Computed values

crystal & symmetry & case & theory & result \\
\hline
MoP & P-6m2 & +3.6% biaxial strain in the (0001) plane & GGA-PBE & density of electronic states g(E) within roughly 0.2 eV on either side of the Fermi level 0.529 states/eV per atom; average Fermi velocity 4.914 10⁵ m/s; strain energy 40.24 meV/atom; mean biaxial stress (tension positive) 11.63 GPa \\
rhombohedral HgIn & No. 166 & - & MS2 & density of electronic states g(E) within roughly 0.2 eV on either side of the Fermi level 0.398 states/eV per atom; average Fermi velocity 13.45 10⁵ m/s \\